DFT results

[r2SCAN on r2SCAN+rVV10 geometries] fluorinated wurtzite ZnO(10-10), with 11.9 F per nm², surface Zn atom (bonded to 2 O and F, and to I of the adsorbate; 1.1 Å below the adsorbate-free surface's top heavy atom) beside reacted SiH2I2 (split into FH2ISi (with F from the slab, with no bond to the surface) and I (on Zn)), coverage 0.75 per nm² (remark: the surface is metastable, as it has a lower form; other products may be lower): atoms-in-molecules (AIM) charge on Zn in the ground state = 1.21 e, Zn Bader charge (core-hole state, incl. hole charge) = 1.73 e
[PBEsol ΔSCF on HSE06 geometries] a-Al2O3/a-InGaZn4O7 stack, O atom (bonded to 3 Al at 1.74 to 1.96 Å; 2.8 Å from the defect's centre; 2.2 Å into the amorphous Al2O3 from the interface) at an O vacancy with added S (charge 0; 0.1 Å into the amorphous Al2O3 from the interface) in a stack (remark: atoms' shifts narrowly missed their lab check; one small model of the interface; includes a wider rearrangement of the stack): O 1s chemical shift from the average binding energy in the bulk-like region of the amorphous Al2O3 in the absence of the defect = -0.74 eV, initial-state component of the O 1s binding-energy shift, referenced to the average peak position inside the pristine a-Al2O3 = -0.45 eV, final-state term in ΔEB(O 1s), taking the interior mean of the defect-free amorphous Al2O3 as zero = -0.29 eV